Simulation summary

formula & case & functional & remark & adsorption energy of the intact molecule, negative when bound [eV] \\
\hline
bare NiAl(110) & MoO2Cl2 adsorbed, 0.92 nm² cell & RPBE//r²SCAN+rVV10 & not checked against measurements; a structure isn't fully relaxed & -0.78 \\
(0001) surface of β-Si3N4 with 6.0 OH and 6.0 NH groups per square nanometre & bis(dimethylamino)dimethylsilane adsorbed, surface cell area 1.50 nm² & optB88-vdW//r²SCAN+rVV10 & not checked against measurements; the slab has a lower form & -1.14 \\
methylated amorphous SiO2 with 2.8 Si-CH3/nm² and 1.4 OH/nm² (model of SiOCH) & H2 adsorbed on a full inhibitor layer of octylphosphonic acid (bound by OctPO3H2 + OH* → PC8H18O3* + H2O; 0.7 per nm²), surface cell area 1.45 nm² & HSE06-D3(BJ)//r²SCAN+rVV10 & r2SCAN+rVV10 missed its lab check on layers' densities and losses; one patch of a glass that a learned potential made; the slab may have a lower form & -0.16 \\
pristine Cu(111) & bis(cyclopentadienyl)cobalt adsorbed, surface cell area 0.88 nm² & r²SCAN+rVV10 & - & -1.14 \\
a-Al2O3 (F coverage: 7.2 nm⁻²) & (dimethylamino)trimethylsilane adsorbed, surface cell area 1.11 nm² & ωB97M-V//r²SCAN+rVV10 & not checked against measurements; one patch of a glass that a learned potential made; the slab has a lower form & -2.00 \\
pristine Ru(0001) & tetrakis(dimethylamido)hafnium adsorbed on a full inhibitor layer of trimethylamine (bound by NMe3 → C3H8N* + ½ H2; 3.2 per nm²), surface cell area 1.57 nm² & rev-vdW-DF2//r²SCAN+rVV10 & not checked against measurements & -0.68 \\
Si(100)-(2×1), with one H on each dimer atom & SiHCl3 adsorbed, 1.18 nm² cell & r²SCAN+rVV10 & not checked against measurements & -0.30 \\
bare TiN(100) & butanoic acid adsorbed, 1.16 nm² cell & rev-vdW-DF2//r²SCAN+rVV10 & not checked against measurements & -1.14 \\
pristine Pt(111) & dimethylbis(methylcyclopentadienyl)hafnium adsorbed, surface cell area 1.07 nm² & optB88-vdW//r²SCAN+rVV10 & not checked against measurements; a lower, reacted state exists; its electronic state is in doubt & -1.86 \\
pristine W(110) & MoCl5 adsorbed on a full inhibitor layer of benzotriazole (bound by benzotriazole → C6H5N3*; 2.0 per nm²), surface cell area 1.48 nm² & rev-vdW-DF2//r²SCAN+rVV10 & not checked against measurements & -1.77 \\
pristine Mo(110) & MoCl5 adsorbed on a full inhibitor layer of acetone (bound by acetone → C3H5O* + ½ H2; 4.6 per nm²), surface cell area 1.54 nm² & r²SCAN+rVV10 & not checked against measurements; the adsorbed precursor is ionized, so this holds only at about one per cell & -1.88 \\
amorphous HfO2 with 6.7×10¹⁴ OH/cm² & (diethylamino)trimethylsilane adsorbed, surface cell area 1.19 nm² & HSE06-D3(BJ)//r²SCAN+rVV10 & not checked against measurements; one patch of a glass that a learned potential made & -1.24 \\